Computed values

r2SCAN run on SnCaNaBrCl₄ in Cm, No. 8 finished: r2SCAN high-frequency relative permittivity = 3.75
r2SCAN run on In₂CdGeN₄ in Pmn2₁, No. 31 finished: r2SCAN high-frequency relative permittivity = 7.18